Calculated properties

Formula	Symmetry	Case	Theory	Remark	Result
B2CS	R3m	+2.4% biaxial strain in the (11-20) plane, other dimensions held	DFT (PBEsol)	-	E(ε) − E(0) 11.62 meV per atom; mean biaxial stress (tension positive) 8.250 GPa
hexagonal Li<sub>3</sub>P	-	(0001)-plane biaxial strain: +3%, cell clamped out of plane	PBE+D3	-	E(ε) − E(0) 9.836 meV per atom; mean biaxial stress (tension positive) 3.528 GPa
coloradoite (HgTe)	-	+0.8% uniaxial deformation along [001]	DFT (PBEsol)	-	E(ε) − E(0) 0.127 meV per atom; uniaxial normal stress (compression negative) 0.164 GPa
ordered W<sub>0.5</sub>Mo<sub>0.5</sub>S<sub>2</sub>	P-6m2, #187	-1.5% equibiaxial strain in (0001)	GFN1-xTB (tight binding)	doubtful: it relaxed to a cell whose proportions differ from the given one's by over 8%	E(ε) − E(0) 5.359 meV per atom; mean biaxial stress (tension positive) -3.391 GPa